Simulation summary

* Ag2CdGeSe4 in I-4, #82: DFT (r2SCAN) calculated minimum direct band gap 0.53 eV
* MgHgO2 in R-3m, #166: hybrid DFT (HSE06) calculated minimum direct band gap 3.68 eV, calculated band gap with SOC 3.10 eV
* Ra2GeS4 in Pnma, #62: hybrid DFT (HSE06) calculated minimum direct band gap 3.53 eV
* Ag2HgGeSe4 in I-4, #82: hybrid DFT (HSE06) calculated minimum direct band gap 0.81 eV, calculated band gap with SOC 0.71 eV
* Cs7Ni4F15 in P21/c: r2SCAN+U calculated minimum direct band gap 5.10 eV
* MnSbO3 in Pnma, #62: r2SCAN+U calculated minimum direct band gap 1.63 eV
* TiV2O4 in C2/m, #12: hybrid DFT (HSE06) calculated minimum direct band gap 1.45 eV, D_calc 4.86 g/cm3, energy above the convex hull of competing phases 77 meV/atom
* NaBeAsO4 in I-4: hybrid DFT (HSE06) calculated minimum direct band gap 6.77 eV